Te2SeSO8 [Cm]; TASK; average electron effective mass 0.60 m_e
WV2S4Se2 [P-6m2], constrained to the WTa2S4Se2 lattice; r²SCAN+D3(BJ); average nearest-neighbour interatomic distance 2.444 Å; mean distance d_avg of the 6 nearest atoms from the V site 2.400 Å